First-principles data

Formula & Space group & Method & Computed E_g [eV] \\
\hline
AlGaIn2O6 & P-6m2, no. 187 & r2SCAN+rVV10 & 2.42 \\